First-principles data

| formula | space group | system | functional | remark | substitution energy E_sub [eV] |
|---|---|---|---|---|---|
| NiSi2 | Immm, no. 71 | As_Si, +2% (110) epitaxial strain, dopant fraction 1/16 | LDA | doubtful: it includes the strain energy of another functional's geometry | 0.67 |
| Pt | Fm-3m, no. 225 | Pd_Pt, on 1 of 27 sublattice sites | r²SCAN | - | -0.13 |